Crystal	Symmetry	System	Functional	Result
Heusler TaRu2Al	Fm-3m	on the lattice of MoRu2Al	r²SCAN+rVV10	electronic DOS in a window of about ±0.2 eV centered on the Fermi energy 0.019 states/eV per atom; modulus of rigidity (Hill average) 166.5 GPa; Hill-averaged Young's modulus 423.0 GPa; elastic constant C11 536.3 GPa; elastic constant C12 192.4 GPa; elastic constant C44 163.0 GPa
ScSrB4C4	P4/m	under uniaxial strain of -3% in the [110] direction, other dimensions fixed	PBE	electronic DOS in a window of about ±0.2 eV centered on the Fermi energy 0.111 states/eV per atom